Simulation summary

(101) face of alpha-cristobalite SiO₂ carrying 4.9 hydroxyls per square nanometre as single silanols, C atom (in a molecule with no bond to the surface; bonded to 3 H and C) of intact adsorbed EtCOOH, coverage 0.61 per nm² | r2SCAN ΔSCF on r2SCAN+rVV10 geometries (remark: not checked against measurements) | core-level C 1s binding-energy shift (relative to C bonded to 3 H and C in gaseous EtCOOH): -0.31 eV | initial-state part of the C 1s shift (relative to C bonded to 3 H and C in gaseous EtCOOH): 0.47 eV | final-state (screening) part of the C 1s shift (relative to C bonded to 3 H and C in gaseous EtCOOH): -0.78 eV
bare, unpassivated (1̄11) surface of the monoclinic polymorph of HfO₂, C atom (in C4F5; bonded to 2 C and F) of reacted hexafluorobutadiene (split into C4F5 (on Hf and O) and F (on Hf)), coverage 0.76 per nm² | r2SCAN ΔSCF on r2SCAN+rVV10 geometries (remark: not checked against measurements; other products may be lower; less sure, as electrons probably drifted into a level that the hole pulls down) | core-level C 1s binding-energy shift (relative to C bonded to 2 C and F in gaseous C4F6): -0.87 eV | final-state (screening) part of the C 1s shift (relative to C bonded to 2 C and F in gaseous C4F6): -1.35 eV
clean (0001) surface of ruthenium, C atom (bonded to 2 H and C, and to 3 Ru of the surface) of intact adsorbed (2,4-dimethylpentadienyl)(ethylcyclopentadienyl)ruthenium, coverage 0.99 per nm² | r2SCAN ΔSCF on r2SCAN+rVV10 geometries (remark: not checked against measurements; partly dissociated, with a bond stretched by over 18%) | core-level C 1s binding-energy shift (relative to C bonded to 2 H, C and Ru in gaseous Ru(EtCp)(dmpd), after adding the adsorbate-free surface's work function): 0.78 eV | initial-state part of the C 1s shift (relative to C bonded to 2 H, C and Ru in gaseous Ru(EtCp)(dmpd), after adding the adsorbate-free surface's work function): 3.34 eV | final-state (screening) part of the C 1s shift (relative to C bonded to 2 H, C and Ru in gaseous Ru(EtCp)(dmpd), after adding the adsorbate-free surface's work function): -2.56 eV